Computed values

Mn$_2$VCo$_6$Ge$_3$ [Immm, No. 71] | SevenNet-0 (machine-learned potential) | highest zone-center phonon frequency of the computed cell: 248.0 1/cm
CoPtCu2 [I-4m2] | PBEsol | formation energy: 0.02 eV atom⁻¹